Crystal	System	Theory	Remark	Result
cubic diamond (C)	complex formed by S at a substitutional site and Mg at a substitutional site, charge -1, spin 1/2, about Cs symmetry, nucleus: C with 4 C at 1.47 to 1.57 Å, 2.89 Å from the atom with the most spin, mean of 2 alike	r²SCAN on HSE06 geometries	this charge is never the stable one; probably depends on the cell's size; in a test radical the isotropic part was over 25% off the all-electron value	carbon-13 contact hyperfine coupling 31.0 MHz; ¹³C anisotropic hyperfine parameter b (A∥ = a + 2b) 0.51 MHz
4H-SiC	Si-site Ir, 4H polytype, charge -2, spin 3/2, on the hexagonal site of Si, about C3v symmetry, nucleus: C with 4 Si at 1.88 to 1.90 Å, 4.77 Å from the atom with the most spin, mean of 3 alike	hybrid DFT (HSE06)	-	carbon-13 contact hyperfine coupling 6.65 MHz; ¹³C anisotropic hyperfine parameter b (A∥ = a + 2b) 0.70 MHz; N↑ − N↓ in the atom's Voronoi cell 0.020 electrons; PAW-sphere s spin population of the atom 0.003 electrons; spin-up minus spin-down p occupation in the atom's PAW sphere 0.010 electrons